Crystal; Symmetry; Case; Method; Remark; Result
wurtzite AlN; P63mc; Mn on Al's site, net spin 4 μB at charge 0 and 5 μB at charge -1; r2SCAN; such energies were too low in their lab check; "photon energy of vertical emission on electron capture at charge 0, if radiative 2.03 eV; vertical optical ionization energy, electron to the conduction band, initial charge state -1 3.57 eV; Eem^vert (h⁺ capture, initial q = -1) 1.34 eV; vertical photoionization energy for hole emission from charge state 0 2.87 eV"
α-quartz SiO2; P3221, #154; substitutional C on the O site complexed with a Cu interstitial, N↑ − N↓ equivalent to 1 μB at q = -2 and 0 μB at q = -3, higher-lying local minimum at q = -2; r2SCAN; "one charge is never the lowest (negative U); an unsure charge correction; such energies were too low in their lab check"; "photon energy of vertical emission on electron capture at charge -2, if radiative 0.49 eV; vertical optical ionization energy, electron to the conduction band, initial charge state -3 2.50 eV; Eem^vert (h⁺ capture, initial q = -3) 4.11 eV; vertical photoionization energy for hole emission from charge state -2 6.12 eV"
3C-SiC; F-43m; Cl on C's site, net spin 0 μB at charge +3 and 1 μB at charge +2; r2SCAN; such energies were too low in their lab check; "photon energy of vertical emission on electron capture at charge +3, if radiative 0.62 eV; vertical optical ionization energy, electron to the conduction band, initial charge state +2 0.88 eV; Eem^vert (h⁺ capture, initial q = +2) 0.84 eV; vertical photoionization energy for hole emission from charge state +3 1.10 eV"
wurtzite GaN; P63mc; Ge on Ga's site next to a vacancy of Ga, net spin 3 μB at charge +1 and 2 μB at charge 0; r2SCAN; "the spin is unsure; such energies were too low in their lab check"; "photon energy of vertical emission on electron capture at charge +1, if radiative 1.60 eV; vertical optical ionization energy, electron to the conduction band, initial charge state 0 2.28 eV; Eem^vert (h⁺ capture, initial q = 0) 0.09 eV; vertical photoionization energy for hole emission from charge state +1 0.76 eV"
HfZrO4; Pc; Ag on Hf's site, net spin 1 μB at charge 0 and 0 μB at charge -1; DD-r2SCAN; "the host also self-traps holes; such values missed their lab check"; "Eem^vert (h⁺ capture, initial q = -1) 0.52 eV; vertical photoionization energy for hole emission from charge state 0 2.84 eV"
monoclinic HfO2; -; substitutional Ta on the Hf site complexed with a H interstitial, N↑ − N↓ equivalent to 0 μB at q = +2 and 1 μB at q = +1, higher-lying local minimum at q = +1; DD-r2SCAN; "one charge is never the lowest (negative U); the pair isn't bound at some charges; such values missed their lab check"; "photon energy of vertical emission on electron capture at charge +2, if radiative 0.90 eV; vertical optical ionization energy, electron to the conduction band, initial charge state +1 2.77 eV"
beta-Ga2O3; C2/m; Mg on Ga's site next to a vacancy of Ga, on the Ga site with 4 O neighbours at a mean 1.84 Å and the Ga site with 6 O neighbours at a mean 2.00 Å, net spin 2 μB at charge -2 and 1 μB at charge -3, in a metastable form at charge -2; HISS; "the pair isn't bound at some charges; an unsure charge correction; the host also self-traps holes; its two charges lie on unlike sites; such values missed their lab check"; "Eem^vert (h⁺ capture, initial q = -3) 0.98 eV; vertical photoionization energy for hole emission from charge state -2 4.02 eV"
cubic diamond (C); -; substitutional Na impurity, N↑ − N↓ equivalent to 0 μB at q = +1 and 1 μB at q = 0, higher-lying local minimum at q = 0; r2SCAN; "the spin is unsure; may be a broken-symmetry spin state; such energies were too low in their lab check"; "photon energy of vertical emission on electron capture at charge +1, if radiative 3.04 eV; vertical optical ionization energy, electron to the conduction band, initial charge state 0 3.30 eV; Eem^vert (h⁺ capture, initial q = 0) 1.06 eV; vertical photoionization energy for hole emission from charge state +1 1.32 eV"
alpha-Al2O3; R-3c, #167; substitutional La on the Al site complexed with the O vacancy, total magnetic moment 1 μB for q = +1 and 0 μB for q = 0; DD-r2SCAN; such values missed their lab check; "photon energy of vertical emission on electron capture at charge +1, if radiative 2.79 eV; vertical optical ionization energy, electron to the conduction band, initial charge state 0 5.73 eV; Eem^vert (h⁺ capture, initial q = 0) 4.42 eV; vertical photoionization energy for hole emission from charge state +1 7.36 eV"
As1 Ga1; -; substitutional Rh on the Ga site, total magnetic moment 1 μB for q = +1 and 2 μB for q = 0; HISS; "the spin is unsure; such values missed their lab check"; "photon energy of vertical emission on electron capture at charge +1, if radiative 1.19 eV; vertical optical ionization energy, electron to the conduction band, initial charge state 0 1.52 eV; Eem^vert (h⁺ capture, initial q = 0) 0.20 eV; vertical photoionization energy for hole emission from charge state +1 0.53 eV"
Se1 Zn1; -; Se vacancy, total magnetic moment 1 μB for q = +1 and 0 μB for q = 0; HSE06; "one charge is never the lowest (negative U); such energies were too low in their lab check"; "photon energy of vertical emission on electron capture at charge +1, if radiative 0.24 eV; vertical photoionization energy for hole emission from charge state +1 2.18 eV"
rutile TiO2; P42/mnm, #136; O vacancy, total magnetic moment 0 μB for q = +2 and 1 μB for q = +1; DD-r2SCAN; "depends on the cell's size; the host also self-traps holes; such values missed their lab check"; Eem^vert (h⁺ capture, initial q = +1) 2.28 eV
bixbyite In2O3; Ia-3, #206; substitutional Mg on the In site complexed with the In vacancy, at In sites with 6 O neighbors (average 2.18 Å) and 6 O neighbors (average 2.19 Å), spin moment 2 μB in the 0 charge state and 1 μB in the -1 charge state; r2SCAN; "the host also self-traps holes; such energies were too low in their lab check"; Eem^vert (h⁺ capture, initial q = -1) 0.19 eV
Si; -; substitutional Al impurity complexed with a substitutional In impurity, total magnetic moment 0 μB for q = 0 and 1 μB for q = -1; DD-r2SCAN; such values missed their lab check; "photon energy of vertical emission on electron capture at charge 0, if radiative 0.37 eV; vertical optical ionization energy, electron to the conduction band, initial charge state -1 0.76 eV; Eem^vert (h⁺ capture, initial q = -1) 0.39 eV; vertical photoionization energy for hole emission from charge state 0 0.78 eV"
antiferrodistortive SrTiO3; -; substitutional Cr on the Ti site, total magnetic moment 2 μB for q = 0 and 3 μB for q = -1; HISS; "depends on the cell's size; may include a distortion of the host itself; such values missed their lab check"; "photon energy of vertical emission on electron capture at charge 0, if radiative 1.33 eV; vertical optical ionization energy, electron to the conduction band, initial charge state -1 3.84 eV; Eem^vert (h⁺ capture, initial q = -1) 0.22 eV; vertical photoionization energy for hole emission from charge state 0 2.72 eV"
monoclinic ZrO2; -; substitutional As on the Zr site, total magnetic moment 1 μB for q = 0 and 0 μB for q = -1; HISS; "one charge is never the lowest (negative U); such values missed their lab check"; "photon energy of vertical emission on electron capture at charge 0, if radiative 2.29 eV; vertical optical ionization energy, electron to the conduction band, initial charge state -1 4.96 eV"